| Compound | System | Functional | Remark | k$_{B}$ T² d ln k$_{fwd}$/dT at 250 °C [eV] | log10[k₊ (s⁻¹)] for the forward reaction at 250 °C | log10(k$_{rev}$/s⁻¹) at 250 °C | Activation energy from the local Arrhenius slope for gaseous product desorption at 250 °C [eV] | log10 of the rate coefficient for desorption of the gaseous product in s⁻¹ at 250 °C |
|---|---|---|---|---|---|---|---|---|
| a-Al$_{2}$O$_{3}$ slab with 7.2 surface OH per nm² | reaction C3H7Cl2OSi* + H* → C3H8Cl2OSi at a full inhibitor layer of trichloro(propyl)silane (bound by Si(nPr)Cl3 + H* → SiC3H7Cl2* + HCl; 2.7 per nm²), surface cell area 1.11 nm² | transition-state theory on HSE06-D3(BJ)//r²SCAN+rVV10 | r2SCAN+rVV10 missed its lab check on layers' densities and losses; one patch of a glass that a learned potential made; the slab has a lower form | 0.69 | 5.8 | 12.8 | 1.08 | 8.1 |